| Crystal | Space group | Case | Functional | Remark | Result | expt. |
|---|---|---|---|---|---|---|
| Sr2ZnWO6 | P21/c | +1.5% uniaxial strain along [010], other dimensions held | optB88-vdW | doubtful | hole mass (harmonic mean over directions) 0.940 m_e | - |
| LiGaSiO<sub>4</sub> | C2/m | - | GGA-PBEsol | - | hole mass (harmonic mean over directions) 1.628 m_e | - |
| ordered Mg<sub>0.25</sub>Zn<sub>0.75</sub>O | P-43m | - | vdW-DF2 | - | hole mass (harmonic mean over directions) 0.653 m_e | - |
| AlBN<sub>2</sub> | Pmm2 | at 6 GPa | r2SCAN+rVV10 | doubtful | hole mass (harmonic mean over directions) 1.194 m_e | - |
| ordered MoS<sub>1.5</sub>Se<sub>0.5</sub> | P3m1 | - | LDA (VWN) | - | hole mass (harmonic mean over directions) 0.838 m_e | - |
| Cu<sub>2</sub>ScAlO<sub>4</sub> | P-3m1 | - | RPBE | doubtful | hole mass (harmonic mean over directions) 1.542 m_e | - |
| Ga5AlP6 | P31m | - | GGA-PBEsol | - | hole mass (harmonic mean over directions) 0.284 m_e | - |
| GeC4Si3 | P3m1 | at 20 GPa | GFN1-xTB (tight binding) | - | hole mass (harmonic mean over directions) 0.978 m_e | - |
| GeSi<sub>2</sub>O<sub>6</sub> | C222 | - | PW91 | doubtful | hole mass (harmonic mean over directions) 2.901 m_e | - |
| In2GeSiO7 | Cm | -0.75% biaxial strain in the (001) plane | DFT-LDA | - | hole mass (harmonic mean over directions) 2.181 m_e | - |
| SnGe3Se4 | Pm | +1% uniaxial strain along [100] | r²SCAN | doubtful | hole mass (harmonic mean over directions) 0.375 m_e | - |
| Pb3SO6 | Cmcm | - | LAK | doubtful | hole mass (harmonic mean over directions) 4.415 m_e | - |
| LuScSi<sub>2</sub>S<sub>7</sub> | C2 | at 8 GPa | PW91 | - | hole mass (harmonic mean over directions) 0.558 m_e | - |
| GeSi2N4 | Cc | +2% biaxial strain in the (001) plane | PBEsol+D3(BJ) | doubtful | hole mass (harmonic mean over directions) 1.259 m_e | - |
| B<sub>2</sub>NP | Cm | - | GGA-PBEsol | - | hole mass (harmonic mean over directions) 0.391 m_e | - |
| 8H-ZnS | P63mc | - | GGA-PBEsol | - | hole mass (harmonic mean over directions) 0.388 m_e | ZnS (phase not stated): hole mass 0.58 m_e (300 K, zincblende and wurtzite not distinguished) |
| LiInO<sub>2</sub> | R-3m | - | r²SCAN | doubtful | hole mass (harmonic mean over directions) 1.797 m_e | - |
| ordered Mg<sub>0.5</sub>Zn<sub>0.5</sub>S<sub>0.5</sub>Se<sub>0.5</sub> | Pmm2 | under uniaxial strain of +2% in the [001] direction | GGA-PBE | - | hole mass (harmonic mean over directions) 0.441 m_e; energy relative to the unstrained cell 1.115 meV/atom; uniaxial stress, positive in tension 0.845 GPa | - |
| HfSnSi2O8 | I-4 | - | GGA-PBEsol | doubtful | hole mass (harmonic mean over directions) 1.476 m_e | - |
| ordered Sn<sub>0.5</sub>Ge<sub>0.5</sub>Se<sub>0.5</sub>S<sub>1.5</sub> | P1 | under uniaxial strain of -0.5% in the [001] direction | GGA-PBE | doubtful | hole mass (harmonic mean over directions) 0.824 m_e | - |
| BrF3 | Cmc21 | +3% uniaxial strain along [001], other dimensions held | r²SCAN | - | hole mass (harmonic mean over directions) 1.964 m_e | - |
| ordered PbZr<sub>0.5</sub>Hf<sub>0.5</sub>O<sub>3</sub> | P4mm | - | DFT-LDA | - | hole mass (harmonic mean over directions) 0.534 m_e | - |
| Ga2PAs | Cmm2 | -3% uniaxial strain along [100], other dimensions held | GGA-PBEsol | - | hole mass (harmonic mean over directions) 0.160 m_e; energy relative to the unstrained cell 9.858 meV/atom; uniaxial stress, positive in tension -4.860 GPa | - |
| In<sub>2</sub>Al<sub>3</sub>B<sub>3</sub>N<sub>8</sub> | Pm | - | LAK | - | hole mass (harmonic mean over directions) 0.672 m_e | - |
| InGa<sub>2</sub>Al<sub>3</sub>N<sub>6</sub> | P3m1 | - | r²SCAN | - | hole mass (harmonic mean over directions) 0.791 m_e | - |
| WO2Cl2 | Pmc21 | -3% uniaxial strain along [100] | GGA-PBEsol | doubtful | hole mass (harmonic mean over directions) 1.571 m_e | - |
| TiSnPt<sub>2</sub>S<sub>8</sub> | C2/m | (001) biaxial strain, ε = +2.4% | GFN1-xTB (tight binding) | doubtful: it relaxed to a cell whose proportions differ from the given one's by over 8% | hole mass (harmonic mean over directions) 0.817 m_e; energy relative to the unstrained cell 4.505 meV/atom; mean in-plane stress, positive in tension 1.553 GPa | - |
| ordered In<sub>0.5</sub>Al<sub>1.5</sub>O<sub>3</sub> | R32 | ordering with R3 symmetry, 38% of pairs unlike | GGA-PBE | - | hole mass (harmonic mean over directions) 1.808 m_e | - |
| HfSiO<sub>4</sub> | F-43m | - | GGA-PBE | doubtful | hole mass (harmonic mean over directions) 1.956 m_e | - |
| MgZn<sub>5</sub>O<sub>6</sub> | R3 | (0001) biaxial strain, ε = -1% | GGA-PBEsol | - | hole mass (harmonic mean over directions) 0.575 m_e; energy relative to the unstrained cell 1.694 meV/atom; mean in-plane stress, positive in tension -2.134 GPa | - |
| AuNaTe4 | P2/c | - | GGA-PBE | - | hole mass (harmonic mean over directions) 0.579 m_e | - |
| ordered Sn<sub>0.2</sub>Si<sub>0.8</sub>C | I-4m2 | (100) biaxial strain, ε = -1.5% | DFT-LDA | doubtful | hole mass (harmonic mean over directions) 0.556 m_e | - |